Computed values

## insertion RhCl3(g) + GeH2(g) → Rh(GeH2Cl)Cl2(g)
ωB97X-D3(BJ) results
remark: a ground state's spin is unsure
transition-state entropy at 298 K and 1 bar (relative to the separated reactants, singlet path, step 2 of 2): -166.0 J/(mol K)
zero-point contribution to the transition-state enthalpy (relative to the separated reactants, singlet path, step 2 of 2): 15.0 kJ/mol

## homogeneous gas reaction in which HfI4 and BCl3 swap ligands to yield HfClI3 and BCl2I
ωB97X-D3(BJ) results
transition-state entropy at 298 K and 1 bar (relative to the separated reactants, singlet path, step 2 of 2): -156.1 J/(mol K)
zero-point contribution to the transition-state enthalpy (relative to the separated reactants, singlet path, step 2 of 2): -0.4 kJ/mol

## the gas-phase oxidative addition Ru(CH2CHCH2)2 + CH4 → RuH(CH2CHCH2)2(CH3)
ωB97X-D3(BJ) results
transition-state entropy at 298 K and 1 bar (relative to the separated reactants, singlet path, step 2 of 2): -147.8 J/(mol K)
zero-point contribution to the transition-state enthalpy (relative to the separated reactants, singlet path, step 2 of 2): 2.5 kJ/mol

## gas-phase formation of W(OH)4Br and HBr from W(OH)3Br2 and H2O by protonolysis
ωB97X-D3(BJ) results
transition-state entropy at 298 K and 1 bar (relative to the separated reactants, doublet path, step 1 of 2): -167.1 J/(mol K)
zero-point contribution to the transition-state enthalpy (relative to the separated reactants, doublet path, step 1 of 2): 5.0 kJ/mol

## gas-phase formation of PtBrF5 and HF from PtF6 and HBr by protonolysis
ωB97X-D3(BJ) results
transition-state entropy at 298 K and 1 bar (relative to the separated reactants, triplet path, step 2 of 2): -94.3 J/(mol K)
zero-point contribution to the transition-state enthalpy (relative to the separated reactants, triplet path, step 2 of 2): 8.1 kJ/mol

## the gas-phase ligand exchange Sc(Me-amd)Cp2 + SiH3N(CH3)2 → Sc(N(CH3)2)Cp2 + SiH3N(C(CH3)(NCH3))(CH3), Me-amd: N,N'-dimethylacetamidinate
ωB97X-D3(BJ) results
transition-state entropy at 298 K and 1 bar (relative to the separated reactants, singlet path, step 1 of 2): -255.6 J/(mol K)
zero-point contribution to the transition-state enthalpy (relative to the separated reactants, singlet path, step 1 of 2): 17.0 kJ/mol

## homogeneous gas reaction in which ReCl5 and BH3 swap ligands to yield ReHCl4 and BH2Cl
ωB97X-D3(BJ) (ωB97X-V for some structures) results
transition-state entropy at 298 K and 1 bar (relative to the separated reactants, triplet path, step 1 of 2): -115.1 J/(mol K)
zero-point contribution to the transition-state enthalpy (relative to the separated reactants, triplet path, step 1 of 2): 6.5 kJ/mol

## gas-phase reaction CoCp(CO)2 + Si(OCH3)(OSiH3)3 → Co(CH3O)(CO)2 + Si(OSiH3)3(cyclo[CHCHCHCHCH]), second reactant: a molecular model of a methoxy group; surface modeled: silica
ωB97X-D3(BJ) results
transition-state entropy at 298 K and 1 bar (relative to the separated reactants, singlet path, step 1 of 2): -253.1 J/(mol K)
zero-point contribution to the transition-state enthalpy (relative to the separated reactants, singlet path, step 1 of 2): 2.3 kJ/mol